Formula & Case & Method & Remark & Infrared intensity gained (per cell, as that of one line of the same height) [km/mol] \\
\hline
α-cristobalite SiO$_2$(101) surface with 4.9 single silanol groups per nm² & gain peak (mostly the antisymmetric Si-O stretch of O bonded to two Si) in the infrared difference spectrum (after less before, reacting groups only, field normal to the surface, 20 cm-1 line width) of the step O-SiH3* + H2O → O-SiH2(OH)* + H2 (earlier: SiH3(NiPr2) binds at O-H and loses NiPr2 as HNiPr2), in-plane cell area of 1.6 nm² & r2SCAN+rVV10 & not checked against measurements; the product may have lower forms & 230 \\
adsorbate-free Si(001)-(2x1) & gain peak (mostly the symmetric C-H stretch of CH3 bonded to Si) in the infrared difference spectrum (after less before, reacting groups only, field normal to the surface, 20 cm-1 line width) of the step SiH3CH3(g) → SiH2CH3* + H* (at the two atoms of one dimer (bare Si and bare Si)), in-plane cell area of 2.4 nm² & r2SCAN+rVV10 & not checked against measurements; this method's intensities are noisy on Si and Ge, and weak ones by twofold or more; the product may have lower forms & 2.0 \\
β-Si$_3$N$_4$(0001) with no adsorbed species & gain peak (mostly the rock of CH3 bonded to C; the higher in wavenumber of 2 such) in the infrared difference spectrum (after less before, reacting groups only, field normal to the surface, 20 cm-1 line width) of the step Hf(NEtMe)4 → Hf(NEtMe)3* + NEtMe*, in-plane cell area of 1.5 nm² & r2SCAN+rVV10 & not checked against measurements; the product may have lower forms & 4.8 \\
bare AlN(10-10) & gain peak (mostly the antisymmetric C-H stretch of CH3 bonded to N; the higher in wavenumber of 2 such) in the infrared difference spectrum (after less before, reacting groups only, field normal to the surface, 20 cm-1 line width) of the step SiMe3(NMe2) → SiMe3* + NMe2*, in-plane cell area of 0.9 nm² & r2SCAN+rVV10 & not checked against measurements; the product may have lower forms & 26 \\
hydroxylated monoclinic HfO$_2$(-111) slab carrying 2.3 bridging and 2.3 terminal OH groups per square nanometer & gain peak (mostly the antisymmetric deformation of CH3 bonded to Si) in the infrared difference spectrum (after less before, reacting groups only, field normal to the surface, 20 cm-1 line width) of the step O-H* + SiMe3(NMe2) → O-SiMe3* + HNMe2, in-plane cell area of 1.3 nm² & r2SCAN+rVV10 & not checked against measurements; the product may have lower forms & 8.4 \\
hydroxylated α-Al2O3(0001), with 15.3 bridging OH per nm² & gain peak (mostly the O-H stretch of weakly hydrogen-bonded OH bonded to two Al; the lower in wavenumber of 2 such) in the infrared difference spectrum (after less before, reacting groups only, field normal to the surface, 20 cm-1 line width) of the step O-H* + MoOCl4 → O-MoOCl3* + HCl, 1.4 nm² cell & r2SCAN+rVV10 & not checked against measurements; the product may have lower forms & 78 \\
H-covered 4H-SiC(000-1) with bilayer steps & gain peak (mostly the Si-H stretch of SiH3 bonded to Si) in the infrared difference spectrum (after less before, reacting groups only, field normal to the surface, 20 cm-1 line width) of the step SiH2(g) + H* → SiH3* (at a surface Si atom at a step's edge; with very narrow terraces), 2.6 nm² cell & r2SCAN+rVV10 & not checked against measurements; the product may have lower forms & 40 \\
Ge(100)-(2×1), with one H on each dimer atom & gain peak (mostly the wag of CH2 bonded to C and N) in the infrared difference spectrum (after less before, reacting groups only, field normal to the surface, 20 cm-1 line width) of the step Ge-H* + Hf(NEtMe)4 → Ge-Hf(NEtMe)3* + HNEtMe, 1.3 nm² cell & r2SCAN+rVV10 & not checked against measurements; this method's intensities are noisy on Si and Ge, and weak ones by twofold or more; the product may have lower forms & 23 \\